Calculated properties

crystal; space group; system; functional; remark; density of electronic states g(E) within roughly 0.4 eV on either side of the Fermi level [states/eV per atom]
Ir2NiSi6; C2/m; neutral nickel on the silicon site (Ni_Si) (next to 2 Ir, 2 Ni and 6 Si), 36-atom simulation cell; revPBE; -; 0.373
NbS4W; P-6m2; substitutional iron on the niobium site (Fe_Nb), 1/4 substitution; PBE+D3(BJ); doubtful; 0.148